Simulation summary

[r2SCAN on HSE06 geometries] zinc-blende GaAs in F-43m, Ga on As's site next to N on As's site, charge 0, spin 1, about Cs symmetry (remark: the ground state is unsure): integrated spin density summed over all As sites = 0.72 electrons, integrated spin density summed over all Ga sites = 1.28 electrons, integrated spin density summed over all N sites = 0.00 electrons